Calculated properties

We ran DFT (r2SCAN) on Na₃Rh₂VS₆ (space group #12) and found that its effective DOS Nv (T = 300 K) is 1.3e+20 cm⁻³, its ΔE to next VB (same spin) is 0.15 eV and its energy separation between the spin-up and spin-down valence-band maxima is 0.27 eV. When cuprous dichromate (space group #43) is calculated with r2SCAN+U, the effective DOS Nv (T = 300 K) is 1.4e+20 cm⁻³, the ΔE to next VB (same spin) is 0.00 eV and the energy separation between the spin-up and spin-down valence-band maxima is 0.70 eV. We ran DFT (r2SCAN) on NaBaPdF6 (space group C2) and found that its effective DOS Nv (T = 300 K) is 1.1e+21 cm⁻³, its ΔE to next VB (same spin) is 1.20 eV and its energy separation between the spin-up and spin-down valence-band maxima is 1.08 eV. We ran r2SCAN+U on Ni₂MnF₆ (space group #162) and found that its effective DOS Nv (T = 300 K) is 7.9e+20 cm⁻³, its ΔE to next VB (same spin) is 0.00 eV and its energy separation between the spin-up and spin-down valence-band maxima is 1.32 eV. We ran r2SCAN+rVV10 on C₂₄H₂₈Nd₂O₂₆ (space group #2) and found that its effective DOS Nv (T = 300 K) is 5.6e+20 cm⁻³ and its splitting of the top two valence bands is 0.22 eV. We ran DFT (r2SCAN) on Na₂TiV₂Se₆ (space group #2) and found that its effective DOS Nv (T = 300 K) is 7.2e+19 cm⁻³, its ΔE to next VB (same spin) is 0.09 eV and its energy separation between the spin-up and spin-down valence-band maxima is 0.16 eV. When KCaVCl₆ (space group #163) is calculated with r2SCAN+U+rVV10, the effective DOS Nv (T = 300 K) is 6.7e+20 cm⁻³, the ΔE to next VB (same spin) is 0.00 eV and the energy separation between the spin-up and spin-down valence-band maxima is 1.02 eV. We ran r2SCAN+U on CuCr₃O₈ (space group #12) and found that its effective DOS Nv (T = 300 K) is 1e+20 cm⁻³, its ΔE to next VB (same spin) is 0.20 eV and its energy separation between the spin-up and spin-down valence-band maxima is 0.43 eV. We ran r2SCAN+U on K₂TlUCl₈ (space group #10) and found that its effective DOS Nv (T = 300 K) is 1.4e+20 cm⁻³, its ΔE to next VB (same spin) is 0.61 eV and its energy separation between the spin-up and spin-down valence-band maxima is 0.01 eV. When Li₂CaNpBr₈ (space group #2) is calculated with r2SCAN+rVV10, the effective DOS Nv (T = 300 K) is 4.1e+20 cm⁻³, the ΔE to next VB (same spin) is 0.03 eV and the energy separation between the spin-up and spin-down valence-band maxima is 0.28 eV. When Ti₁₁O₁₈ (space group #1) is calculated with r2SCAN+U, the effective DOS Nv (T = 300 K) is 8.1e+20 cm⁻³, the ΔE to next VB (same spin) is 0.06 eV and the energy separation between the spin-up and spin-down valence-band maxima is 0.04 eV. We ran r2SCAN+U+rVV10 on CdMnH₂F₈ (space group #12) and found that its effective DOS Nv (T = 300 K) is 2e+20 cm⁻³, its ΔE to next VB (same spin) is 0.42 eV and its energy separation between the spin-up and spin-down valence-band maxima is 0.40 eV. We ran r2SCAN+U on RbTlUBr₆ (space group #163) and found that its effective DOS Nv (T = 300 K) is 1.9e+20 cm⁻³, its ΔE to next VB (same spin) is 0.00 eV and its energy separation between the spin-up and spin-down valence-band maxima is 0.67 eV. We ran r2SCAN+U on YTiF₆ (space group #71) and found that its effective DOS Nv (T = 300 K) is 6.7e+20 cm⁻³. We ran r2SCAN+U+rVV10 on RbMgMnCl₆ (space group #5) and found that its effective DOS Nv (T = 300 K) is 5.1e+20 cm⁻³, its ΔE to next VB (same spin) is 0.55 eV and its energy separation between the spin-up and spin-down valence-band maxima is 0.65 eV. When KNa₂IrO₄ (space group #82) is calculated with DFT (r2SCAN), the effective DOS Nv (T = 300 K) is 9.7e+20 cm⁻³, the ΔE to next VB (same spin) is 0.00 eV and the energy separation between the spin-up and spin-down valence-band maxima is 0.80 eV.